Calculated properties

| Crystal | Symmetry | Case | Functional | Remark | Result |
|---|---|---|---|---|---|
| Ag5Si | Amm2, #38 | - | vdW-DF | - | density of states within about 0.2 eV of the Fermi level 0.310 states/eV per atom |
| Sc2Ge3 | Immm | - | optPBE-vdW | - | density of states within about 0.2 eV of the Fermi level 0.454 states/eV per atom |
| CuAl2-type dichromium boride | - | +2% uniaxial strain along [001] | MN15-L | - | density of states within about 0.2 eV of the Fermi level 0.711 states/eV per atom |
| SmSF | P4/nmm, #129 | - | PBEsol+SOC | - | density of states within about 0.2 eV of the Fermi level 2.530 states/eV per atom; largest spin moment on one atom 5.072 μB; largest orbital moment on one atom, in size 2.191 μB |
| TaMo2Se6 | Cm | -2.4% biaxial strain in the (001) plane, other dimensions held | r2SCAN+D3(BJ) | - | density of states within about 0.2 eV of the Fermi level 0.404 states/eV per atom; energy relative to the unstrained cell 18.11 meV/atom; mean in-plane stress, positive in tension -5.903 GPa |
| ordered Sn3Al0.5Ga0.5N | Amm2, #38 | - | PBEsol | doubtful | density of states within about 0.2 eV of the Fermi level 0.373 states/eV per atom |
| AgIn4Ni | P4/mmm, #123 | - | PBEsol | - | density of states within about 0.2 eV of the Fermi level 0.418 states/eV per atom |
| fcc elemental rhodium | - | +2.4% uniaxial strain along [111], other dimensions held | r2SCAN | - | density of states within about 0.2 eV of the Fermi level 1.324 states/eV per atom; mean Fermi velocity 6.036 10⁵ m/s; energy relative to the unstrained cell 13.05 meV/atom; uniaxial stress, positive in tension 12.00 GPa |